- monoclinic HfO2 [P21/c, no. 14], La_{Hf}-Li_{i}, charge +2, spin 1, about C1 symmetry, nucleus: O with 2 Hf at 2.05 to 2.10 Å, 1 O at 2.10 Å and 1 La at 2.35 Å, 3.31 Å from the atom with the most spin: r²SCAN on HSE06 geometries (remark: in a test radical the isotropic part was over 25% off the all-electron value) ¹⁷O isotropic hyperfine coupling constant -38.3 MHz, uniaxial hyperfine constant b of the oxygen-17 nucleus (A∥ = a + 2b) -37.7 MHz